First-principles data

formula	system	functional	remark	activation barrier from reactants adsorbed at infinite separation [eV]
the reaction Al(CH3CH(CH2)CH3)3I* + Cu* → Al(CH3CH(CH2)CH3)2I* + Cu(CH3CH(CH2)CH3)* on Al/Cu-terminated θ-CuAl2(101)	-	optB88-vdW//rev-vdW-DF2	the same calculation in rev-vdW-DF2 missed its lab check	0.78
step in which adsorbed AlH(CH₃)₂Cl and adsorbed NiCl react to give adsorbed AlH(CH₃)Cl and adsorbed Ni(CH₃)Cl on Al-terminated Ni₂Al₃(101̄1)	-	RPBE//rev-vdW-DF2	-	1.07
conversion of adsorbed Al(C₂H₅)₃ and adsorbed RuCl₂(CO)₃ into adsorbed Al(C₂H₅)₃Cl and adsorbed RuCl(CO)₃ on Al/Ru-terminated RuAl(110)	-	rev-vdW-DF2	this method missed its lab check; the barrier may be too low, as DFT didn't follow the whole path	1.03
reaction of adsorbed RhF₆ with adsorbed B to give adsorbed RhF₅ and adsorbed BF on Rh(111) pre-covered with 23.8 B atoms per nm²	surface cell area 1.01 nm²	r2SCAN+rVV10//rev-vdW-DF2	the same calculation in rev-vdW-DF2 missed its lab check on clean surfaces' barriers; the surface itself rearranges; the layer rearranges into a lower form than its reference; an adsorbed state may be short-lived; the layer has a lower arrangement that the search missed; the barrier may be too high, as the path starts above the reactants' lowest state; only an estimate, as no saddle converged; the slab's lower magnetic state isn't used; further bonds break past the saddle	2.10
the reaction Ni(tmeda)Cl* + Al(C2H5)3Cl* → Ni(tmeda)(C2H5)Cl* + Al(C2H5)2Cl* on Al-terminated NiAl(100)	tmeda: tetramethylethylenediamine	rev-vdW-DF2	this method missed its lab check; close to its periodic image, so may depend on the cell's size; a much lower path may exist; only an estimate, as no saddle converged; further bonds break past the saddle	2.68
the reaction Mo(PhEt)2* + O* → Mo(PhEt)* + cyclo[C(CH2CH3)(O)CHCHCHCHCH]* on Mo(110) precovered with 9.1 O per nm²	1.75 nm² cell, PhEt: ethylbenzene	r2SCAN+rVV10//rev-vdW-DF2	the same calculation in rev-vdW-DF2 missed its lab check on clean surfaces' barriers; includes a transfer of charge that depends on the cell, and is probably overstated; the path may rise further; only an estimate, as no saddle converged	1.72
reaction IrF2* + H* → IrF* + HF* on Si-terminated IrSi(011) (axes b < a < c) precovered with 10.2 F per nm²	surface cell area 1.57 nm²	r2SCAN+rVV10//rev-vdW-DF2	the same calculation in rev-vdW-DF2 missed its lab check on clean surfaces' barriers; the surface itself rearranges; the layer rearranges into a lower form than its reference; an adsorbed state may be short-lived; the layer has a lower arrangement that the search missed; the search may have missed a lower arrangement of the layer; may include a further rebuilding of the surface; the top lies below the separated reactants or products	0.43
the reaction Zr(N(CH3)2)3(Cp)* + H* → Zr(N(CH3)2)3* + CpH* on Si-terminated ZrSi2(021) (axes c < a < b)	-	RPBE//rev-vdW-DF2	a much lower path may exist; only an estimate, as no saddle converged	1.73
MoI₄* + Si* → MoI₃* + SiI* on tetragonal MoSi₂(110) with mixed Mo/Si termination	-	rev-vdW-DF2	this method missed its lab check	1.21
reaction Ir(C2H4)2(acac)* + O* → Ir(C2H4)2* + CH3C(O)2CHC(CH3)O* on Ir(100)	acac: acetylacetonate	RPBE//rev-vdW-DF2	the path may rise further; only an estimate, as no saddle converged	1.03
the reaction Cu(dmap)2* + H* → Cu(dmap)* + Hdmap* on Al/Cu-terminated η2-CuAl(001) (axes b < c < a)	Hdmap: 1-dimethylamino-2-propanol, dmap: 1-dimethylamino-2-propoxide	RPBE//rev-vdW-DF2	-	1.50
reaction Al(CH3CH(CH2)CH3)3Cl* + ZrCp2Cl* → Zr(CH3CH(CH2)CH3)Cp2Cl* + Al(CH3CH(CH2)CH3)2Cl* on Al-terminated D023-ZrAl3(110)	-	RPBE//rev-vdW-DF2	a much lower path may exist; only an estimate, as no saddle converged	1.73
step TiF₄* + SiCl₃* → TiF₃* + SiCl₃F* on the Si/Ti-terminated (131) facet of C54-TiSi₂ (axes a < b < c)	-	rev-vdW-DF2	this method missed its lab check; further bonds break past the saddle	1.38
reaction Pt(MeCp)(CH3)3* + O* → Pt(CH3)3* + cyclo[C(CH3)(O)CHCHCHCH]* on Pt(111)	-	RPBE//rev-vdW-DF2	only an estimate, as no saddle converged	0.84
the reaction Co(Me-amd)2* + H* → Co(Me-amd)* + HMe-amd* on Co(0001)	HMe-amd: N,N'-dimethylacetamidine, Me-amd: N,N'-dimethylacetamidinate	RPBE//rev-vdW-DF2	-	1.48
reaction Sc(Me-amd)3* + H* → Sc(Me-amd)2* + HMe-amd* on Sc/Si-terminated ScSi(010) (axes c < a < b)	HMe-amd: N,N'-dimethylacetamidine, Me-amd: N,N'-dimethylacetamidinate	rev-vdW-DF2	this method missed its lab check; the saddle is only one stage's, and another may be higher; DFT didn't follow the whole path	1.55
W(C₂H₅)Cl₄* + H* -> WCl₄* + C₂H₆* on W (110)	-	RPBE//rev-vdW-DF2	only an estimate, as no saddle converged	1.43
reaction H₂* + I* → HI* + H* on Si-terminated Mo₅Si₃(110)	-	optB88-vdW//rev-vdW-DF2	the same calculation in rev-vdW-DF2 missed its lab check	1.47
reaction Ru(dmpd)2* + O* → Ru(dmpd)* + CH3C(CH2)CHC(CH3)CH2O* on Ru(0001)	dmpd: 2,4-dimethylpentadienyl	r2SCAN+rVV10//rev-vdW-DF2	the same calculation in rev-vdW-DF2 missed its lab check; the path may rise further; only an estimate, as no saddle converged	0.20
Langmuir–Hinshelwood step WBr₅* + Si* → WBr₄* + SiBr* on Si-precovered (14.5 Si per nm²), Si-terminated tetragonal WSi₂(112)	surface cell area 1.24 nm²	optB88-vdW//rev-vdW-DF2	the same calculation in rev-vdW-DF2 missed its lab check on clean surfaces' barriers; it may split as it lands; the surface itself rearranges; the search may have missed a lower arrangement of the layer; only an estimate, as no saddle converged	1.54
reaction TaH(NH2)Cp2* + H* → Ta(NH2)Cp2* + H2* on N-terminated ε-TaN(10-11)	-	rev-vdW-DF2	this method missed its lab check; an adsorbate's ring lies on the surface, and has nearly left its metal; the path's real top is probably higher; only an estimate, as no saddle converged; a reactant or product has no intact minimum	1.60
reaction NiCl2* + Si* → NiCl* + SiCl* on Ni-terminated δ-Ni2Si(100) (axes b < a < c) precovered with 13.4 Si per nm²	surface cell area 1.05 nm²	RPBE//rev-vdW-DF2	the surface itself rearranges; it may split as it lands; the barrier may be too low, as DFT didn't follow the whole path	0.35
elementary step SiH₄(ads) + Br(ads) → SiH₃(ads) + HBr(ads) on Si-terminated Mo₃Si(110) at a precoverage of 7.4 Br nm⁻²	surface cell area 1.35 nm²	r2SCAN+rVV10//rev-vdW-DF2	the same calculation in rev-vdW-DF2 missed its lab check on clean surfaces' barriers; the barrier may be too high, as the path starts above the reactants' lowest state; the layer rearranges into a higher form than its reference, and a lower one may exist; only an estimate, as no saddle converged	3.53
reaction NiCp(NO)* + H* → Ni(NO)* + CpH* on Si-terminated NiSi2(111) precovered with 7.8 H per nm²	surface cell area 1.15 nm²	rev-vdW-DF2	this method missed its lab check on clean surfaces' barriers; the layer rearranges into a higher form than its reference, and a lower one may exist; the surface itself rearranges; DFT didn't follow the whole path	0.81